Simulation summary

r2SCAN meta-GGA gives the (100) surface of SrLaAlTiO6 (space group F-43m) (remark: may be polar) a surface energy per unit area of 1.6 J/m2.
r2SCAN meta-GGA predicts that NiIrAsSe3 (space group Pc, No. 7) has a formation energy per atom of -0.4 eV per atom.
r2SCAN meta-GGA predicts that Y5Rh2Bi (space group I4/mcm, No. 140) has a theoretical density of 6.89 g/cc, a formation energy with respect to competing phases of 25 meV per atom, an atomisation energy per atom of 4.99 eV per atom and a Fermi-level density of states of 0.80 per eV per atom.
r2SCAN meta-GGA predicts that the (203) surface of ZrSiO (space group P4/nmm) has a surface energy per unit area of 1.2 J/m2.
a fit to the RPA's screening (on r2SCAN's bands) gives ThMo6Se6S2 (space group R-3, No. 148) a range-separation parameter of the model dielectric function of 1.37 Å⁻¹.
r2SCAN meta-GGA predicts that Cu3Ga (space group Pmmn, No. 59) has a theoretical VBM–CBM gap of 0.0 eV.
HSE06 hybrid DFT predicts that Ag4Si5O12 (space group I-4, No. 82) has a theoretical Eg (direct) of 4.34 eV.
HSE06 hybrid DFT gives Na22Sb7S31 (space group P1, No. 1) a theoretical Eg (direct) of 1.43 eV.